First-principles data

compound  symmetry  functional  remark  ratio of bulk to shear moduli (K/G)  longitudinal sound velocity [km/s]  transverse acoustic velocity [km/s]  average acoustic velocity [km/s]  Debye characteristic temperature [K]  minimum lattice thermal conductivity [W/(m·K)]
SrCu2O2  I4_1/amd, #141  DFT-r2SCAN  -  2.83  4.67  2.29  2.57  313  0.86
ScCuSn  F-43m, #216  DFT-r2SCAN  metallic, and in good metals electrons carry most of the heat  1.54  5.26  3.11  3.44  379  0.87